According to r2SCAN, Rb₂TlIBr₂ [P3̄m1] has a volume of 37 Å³/atom.